hybrid DFT (HSE06) gives the O-H pair (O_N–H_i) in h-BN (P63/mmc, hexagonal) (at the measured lattice, charge +1, spin 1/2, about Cs symmetry, nucleus: B with 3 N at 1.44 to 1.46 Å, 2.98 Å from the atom with the most spin, mean of 2 alike) (remark: in a test radical the isotropic part was over 25% off the all-electron value) a ¹¹B Fermi contact term A_iso of -4.75 MHz and a b(¹¹B) (A∥ = a + 2b) of 0.89 MHz.